Calculated properties

## PtAsTe (space group Pmn21)
r2SCAN meta-GGA results
calculated band gap: 0.00 eV

## Te2O3F2 (space group #2), (001) in-plane biaxial strain of +1%
HSE06+D3(BJ) results
volume: 14.5 Å³/atom

## Ba2MgS2Br2 (space group I4/mmm)
PBEsol+D3(BJ) results
formation energy: -2.20 eV/atom

## Hf5VPd4 (space group Cmmm)
r2SCAN meta-GGA results
net magnetic moment: 0.09 μB/atom

## TaPdS2 (space group #187), lattice fixed to that of VPdS2
LDA+SOC results
calculated band gap: 0.00 eV

## Pb3GeO (space group #74)
HSE06 hybrid DFT results
calculated band gap: 0.00 eV

## rock-salt scandium nitride (space group #225), (110) in-plane biaxial strain of +1.5%
OFR2 results
energy relative to the unstrained cell: 7.165 meV/atom
mean in-plane stress, positive in tension: 7.077 GPa

## Nb2VAu9 (space group #164)
r2SCAN meta-GGA results
remark: doubtful: two programs disagree under PBEsol
lattice constant c: 7.179 Å

## AlSbSiS (space group #156)
r²SCAN+D3(BJ) results
volume: 25.4 Å³/atom

## Mg2Ge2PN3 (space group #5)
DFT-LDA results
remark: doubtful: it includes the strain energy of another functional's geometry
formation energy: -0.67 eV/atom

## BeMg3Te4 (space group #121)
evGW0@r²SCAN results
calculated band gap: 3.75 eV

## CsKH2Br4 (space group I422)
HSE06+BSE results
refractive index at 589 nm with excitons: 1.880

## In3Ga3P5Bi (space group Cm)
r2SCAN meta-GGA results
mean distance from Ga to its 4 nearest neighbours: 2.472 Å

## RbKMg2Sb2 (space group #99)
DFT (PBEsol) results
volume: 32.4 Å³/atom

## TaB3 (space group C2/m)
DFT (PBEsol) results
density of states within about 0.2 eV of the Fermi level: 0.171 states/eV per atom
shear modulus (Hill average): 195.2 GPa
Young's modulus (Hill average): 465.2 GPa
Poisson's ratio (Hill average): 0.192
longitudinal speed of sound in a polycrystal: 7.496 km/s
transverse speed of sound in a polycrystal: 4.629 km/s

## KLaCs2I6 (space group #146), lattice fixed to that of KLaTl2I6
GW (G0W0@r²SCAN) results
calculated band gap: 5.97 eV

## Rb4AuI3 (space group #65)
MACE-MPA-0 (machine-learned potential) results
lowest optical phonon at the zone centre (negative if imaginary): 19.21 cm⁻¹

## Cs2KCo3Se6 (space group C2/m)
PET-OMat-S (machine-learned potential) results
transverse speed of sound in a polycrystal: 2.070 km/s
elastic Debye temperature: 239.4 K

## LiMgP (space group R-3m)
DFT (PBEsol) results
elastic constant C13: 21.36 GPa
elastic constant C33: 97.10 GPa
elastic constant C44: 36.72 GPa
Poisson's ratio (Hill average): 0.198
longitudinal speed of sound in a polycrystal: 7.330 km/s
transverse speed of sound in a polycrystal: 4.497 km/s

## CoPdNi2 (space group #123)
DFT (PBEsol) results
volume: 11.6 Å³/atom

## Hf3S3Se2Te (space group #146)
rVV10 results
volume: 25.4 Å³/atom

## La2AlCd (space group Cmmm)
DFT (PBEsol) results
density of states within about 0.4 eV of the Fermi level: 0.822 states/eV per atom

## platinum digermanide (PtGe2) (space group #225)
optB86b-vdW results
density of states within about 0.2 eV of the Fermi level: 0.430 states/eV per atom
mean Fermi velocity: 7.427 10⁵ m/s

## CaRh2GaSi (space group #107), pressure: 15 GPa
PBEsol+DMFT results
largest lasting moment of a d shell in the paramagnet: 0.009 μB
largest instantaneous moment of a d shell: 1.119 μB
mass enhancement of the quasiparticles: 1.034